DFT results

gaseous Sr(nacnac)2, nacnac: N,N'-dimethyl-2,4-pentanediiminato
functional: PBE0-D3(BJ)
dipole moment: 0.01 D
energy of the highest occupied molecular orbital: -4.90 eV
calculated H-L gap: 4.44 eV
ZPE: 1006.9 kJ/mol
absolute entropy at 298 K (standard state): 696 J/(mol K)
harmonic ν̃ of the most intense IR band: 1545 cm^-1